First-principles data

m-ZrO2, Ti-F pair (Ti_Zr–F_O), charge 0, spin 1/2, on the O site with 3 Zr at a mean 2.09 Å, about C1 symmetry, nucleus: Zr with 7 O at 2.07 to 2.26 Å, 3.41 Å from the atom with the most spin / r²SCAN on HSE06 geometries (remark: hardly checked against measurements for such a metal; the isotropic part lacks core polarization; in a test radical the isotropic part was over 25% off the all-electron value) / ⁹¹Zr anisotropic hyperfine coupling constant b (A∥ = a + 2b): 0.26 MHz
ordered Hf0.5Zr0.5O2 (Pc), La incorporated on the Hf sublattice (La_Hf), polar orthorhombic phase, Hf and Zr in alternate (001) planes, charge +2, spin 3/2, about C1 symmetry, nucleus: Zr with 7 O at 2.03 to 2.28 Å, 8.26 Å from the atom with the most spin / DD-PBE0 on HSE06 geometries (remark: a lower, rearranged state exists; the defect's images may have set the spin's place; the isotropic part lacks core polarization) / ⁹¹Zr anisotropic hyperfine coupling constant b (A∥ = a + 2b): -1.87 MHz